DFT results

compound & space group & case & theory & remark & result \\
\hline
vapor-phase oxidative addition (OA) step Rh(CH₂CHCH₂)(CO)₂ + HF → RhH(CH₂CHCH₂)F(CO)₂ & - & - & PBE0-D3(BJ)//ωB97X-D3(BJ) & the same calculation in ωB97M-V missed its lab check on transition metals' reaction enthalpies; the path may end in a higher isomer of the product & 298 K reaction enthalpy 57.2 kJ mol⁻¹ \\
m-zirconium(IV) oxide & - & defect pair of a Sr atom occupying a Zr lattice site and a Ta atom occupying a Zr lattice site, charge -2, spin 1/2, about C1 symmetry, nucleus: Zr with 7 O at 2.06 to 2.27 Å, 3.42 Å from the atom with the most spin & r2SCAN on HSE06 geometries & hardly checked against measurements for such a metal; the isotropic part lacks core polarization; in a test radical the isotropic part was over 25% off the all-electron value & b(⁹¹Zr) (axial hf coupling, A∥ = a + 2b) 0.48 MHz \\
subsurface B interstitial in Ru(101̄1) & - & 1.5 B/nm², most stable site at depth ≤ 2.15 Å & r2SCAN+rVV10 on rescaled rev-vdW-DF2 geometries & the same calculation in rev-vdW-DF2 missed its lab check on pure metals; a host atom moved far off its site & solution energy of boron with respect to gaseous BH₃ less 3/2 H₂ (exothermic negative) -0.81 eV; energy difference ΔE with respect to B at the surface adsorption site 1.55 eV \\
cubic Sc2O3 & Ia-3 & Al on Sc's site next to a vacancy of Sc, in its lowest form at each charge & hybrid DFT (HSE06) & the pair may not be bound; the supercell may bias an open shell's anisotropy; its two charges lie on unlike sites or axes; not checked against measurements & (0/-3) charge transition level above the VBM at -1.5% hydrostatic volume change 2.018 eV; (0/-3) charge transition level above the VBM at +1.5% hydrostatic volume change 1.940 eV; ε(0/-3) − E_VBM at -2% (001) biaxial strain, lowest-energy orientation 1.974 eV; ε(0/-3) − E_VBM at +2% (001) biaxial strain, lowest-energy orientation 1.839 eV; thermodynamic transition level (0/-3) relative to the valence band maximum, uniaxial stress along [110] giving -1% strain, energetically preferred orientation 1.979 eV; thermodynamic transition level (0/-3) relative to the valence band maximum, uniaxial stress along [110] giving +1% strain, energetically preferred orientation 1.948 eV \\
amorphous In-Ga mixed oxide with a molar In-to-Ga ratio of 1:5 & - & Ga atom (bonded to 5 O; to 4 O without the defect; 3.03 Å from the defect) at an O vacancy holding one H (charge +1; as H on metal; the missing O was bonded to 1 In and 2 Ga; nearest metals Ga at 1.8 Å, In at 2.3 Å, Ga at 3.0 Å, Ga at 3.6 Å and Ga at 3.7 Å) & HSE06 on r2SCAN geometries & such values missed their lab check; a learned potential made the glass; includes a lasting rearrangement of the glass & ⁷¹Ga quadrupolar coupling constant C_Q -26.9 MHz \\
cubic nickel & Fm3̄m, no. 225 & free-standing [100] nanowire (d = 0.48 nm), 6 atoms/cell, 300 K, I ∥ wire axis & r2SCAN on rescaled PBEsol geometries & not checked against measurements & ballistic conductance at -0.2 eV relative to the Fermi level 3.43 G₀; ballistic conductance at -0.1 eV relative to the Fermi level 3.08 G₀; ballistic conductance at +0.1 eV relative to the Fermi level 2.97 G₀; ballistic conductance at +0.2 eV relative to the Fermi level 3.00 G₀ \\
amorphous multicomponent oxide with In, Ga and Zn cations in a mole ratio of 1:4:1 & - & Ga atom (bonded to 5 O; 3.80 Å from the defect) at an O vacancy (charge 0; the missing O was bonded to 1 In and 3 Ga; nearest metals Ga at 1.5 Å, Ga at 2.0 Å, Ga at 2.4 Å, In at 2.5 Å and Ga at 3.2 Å) & HSE06 on r2SCAN geometries & such values missed their lab check; a learned potential made the glass & ⁷¹Ga quadrupolar coupling constant C_Q 29.1 MHz \\
shorted capacitor of polar (Pca21) Hf0.5Zr0.5O2 (001) on Ti-ended TiN(111) and under Ta(110) & - & 8 cation planes thick, ordered alloy, rock-salt TiN and bcc Ta strained to fit the film, abrupt single-domain model, polarization counted from cubic fluorite, polarized toward the top interface & PBEsol on r2SCAN+rVV10 geometries & not checked against measurements & E⊥ in the film (normal to the film plane, negative if opposing P) 3.7 MV/cm \\
amorphous In-Ga-Zn oxide (In:Ga:Zn = 1:1:4) & - & O atom (bonded to 2 In and 2 Zn; 2.60 Å from the defect) at an O vacancy holding two H (charge 0; as two H on metals; the missing O was bonded to 2 In and 2 Zn; nearest metals In at 2.0 Å, Zn at 2.1 Å, Zn at 2.2 Å, In at 2.9 Å and Ga at 3.1 Å) & HSE06 on r2SCAN geometries & such values missed their lab check; a learned potential made the glass; the sign means little, as η is near 1 & nuclear quadrupole coupling constant C_Q of ¹⁷O -2.70 MHz \\
SnS-type Si₂SSe monolayer, SiS side up and SiSe side down & - & initialized with a polar distortion and relaxed & r2SCAN+rVV10 & not checked against measurements; another form is lower than the polar one & absolute Γ-point VBM position (referenced to the vacuum above) -5.435 eV; E_CBM at Y w.r.t. the vacuum above the top surface -3.912 eV \\
exchange reaction Pt(CH₃)₂(CO)₂(g) + GeH₄(g) → PtH(CH₃)(CO)₂(g) + GeH₃CH₃(g) & - & - & ωB97X-D3(BJ) & - & 298 K reaction entropy at 1 bar 18.6 J/(mol K); ΔZPE_rxn 2.4 kJ mol⁻¹ \\
SiCl₄ on NiSi(111) with mixed Ni/Si termination and a dmap precoverage of 1.9 per nm² & - & 1.54 nm² cell, dmap: 1-dimethylamino-2-propoxide & rev-vdW-DF2 & the layer has a lower arrangement that the search missed & r_max(Cl–Si), adsorbate-internal bonds 2.05 angstrom \\
reaction H2O2* → 2 OH* on Rh(111) precovered with 2.5 Me-amd per nm² & - & 1.57 nm² cell, Me-amd: N,N'-dimethylacetamidinate & rev-vdW-DF2 & not checked against measurements & ΔE_rxn (species adsorbed separately) -2.71 eV \\
HI adsorbed on Si-terminated NbSi2(10-12) precovered with 5.2 I per nm² & - & 1.53 nm² cell & rev-vdW-DF2 & this method missed its lab check on clean surfaces & chemisorption or physisorption energy (negative if bound) -0.55 eV; ΔE_ads relative to the clean surface (positive = weaker adsorption) -0.17 eV \\
diamond-cubic germanium & Fd3̄m, no. 227 & defect pair of substitutional Al and substitutional In, net spin moment: 0 μB for charge 0, 1 μB for charge -1 & HISS & the pair isn't bound at some charges; from an extrapolated curve; such barriers missed their lab check, and real ones can be far lower & height of the crossing point above the initial-state minimum in the configuration coordinate diagram, electron capture at q = 0 0.28 eV; classical hole capture barrier at charge -1 from the configuration coordinate diagram 0.01 eV \\
the aqueous cleavage of the Si-Si bond of Si(SiH3)(OH)2-SiH3 (a cluster model of silicon) by OH⁻ & - & 1 further explicit water, etchant at 1 mol/L, associative path & ωB97M-V/SMD//B3LYP-D4 & this method missed its lab check; with so few waters the separated reactants lie too high, so the etchant seems too reactive & E_elec(PC) rel. to isolated reactants -186.4 kJ mol⁻¹ \\